Crystal & Space group & Case & Method & Result \\
\hline
CsAcTiS4 & P2_1/m, no. 11 & - & r2SCAN+rVV10 shifted to the HSE06 gap & refractive index at 589 nm (perpendicular to the ab plane) 2.25; refractive index at 589 nm (along b) 2.30; refractive index at 589 nm (along a) 2.38 \\
Ca2MgCu3Sn4 & P-4m2, no. 115 & tin-119 Mössbauer spectra & r²SCAN & mean isomer shift against CaSnO3 or SnO2 1.89 mm/s \\
half-Heusler MgNiSb & - & - & r²SCAN & unscreened plasma energy of free electrons 5.88 eV; lowest plasmon 2.11 eV; width of clear window above plasmon 0.00 eV; plasmonic quality −ε1/ε2 at 633 nm 0.39; sunlight absorbed by an opaque piece 45 %; daylight through a 10 nm film 76 % \\
Ga3Ge & P4/mmm, no. 123 & - & r²SCAN & states at the Fermi level per eV per atom of its element (Ga 4s) 0.11; states at the Fermi level per eV per atom of its element (Ga 4p) 0.24; states at the Fermi level per eV per atom of its element (Ge 4s) 0.063; states at the Fermi level per eV per atom of its element (Ge 4p) 0.40 \\